{"compound": "polar Pca2₁ phase of HfO2 with 6.25 cat.% La and compensating vacancies on 1.56% of O sites", "system": "(001) film at -1% biaxial strain, one quasi-random Hf30La2O63 cell, uniform polarization reversal with the polar and spacer layers swapping roles", "method": "LDA", "remark": "the same calculation in r2SCAN+rVV10 missed its lab check; real films switch at far lower fields", "intrinsic coercive field from the path's steepest slope (forward) [MV/cm]": 14.1, "intrinsic coercive field from the path's steepest slope (backward) [MV/cm]": 7.4}